tetragonal NiRh2O4 was studied in r2SCAN meta-GGA, where its largest atomic moment equals 1.48 μB, its magnetisation equals 0.00 T and its lead of parallel spins over the best other order equals -9 meV per magnetic atom. K4Sn3Se8 (space group Ccce, orthorhombic) was studied in HSE06 hybrid DFT, where its calculated least direct gap equals 2.41 eV and its calculated band gap with spin-orbit coupling equals 2.34 eV. GdNi7O12 (space group Im-3, cubic) was studied in r2SCAN meta-GGA (remark: the magnetic order is undecided), where its largest atomic moment equals 6.92 μB, its magnetisation equals 0.00 T, its size of the spin polarisation at Fermi level equals 91 % and its lead of parallel spins over the best other order equals 0.0 meV per magnetic atom. Within r2SCAN+rVV10, the (1 0 0) face of AgBiTe (space group C2/m, monoclinic) is found to have a surface energy of 0.27 J/m2. TaNi5 (space group Cmmm) was studied in r2SCAN meta-GGA, where its shear modulus equals 98 GPa and its Young's modulus equals 258 GPa. Within HSE06 hybrid DFT, KAgP2O6 (space group P21/c, monoclinic) is found to have a calculated least direct gap of 4.84 eV, a calculated band gap with spin-orbit coupling of 4.79 eV, a density of 3.29 g/cm³ and an energy above competing phases of -8 meV/atom. Within r2SCAN meta-GGA, the (2 1 1) face of FeCo4Ni4 (space group I4/mmm, tetragonal) is found to have a surface energy of 2.56 J/m2. Within band alignment in G0W0 (on r2SCAN's bands), the (1 1 0) face of AgZnGaTe3 (space group I-42d, tetragonal) is found to have an electron affinity by G0W0 at the most stable face of 4.41 eV.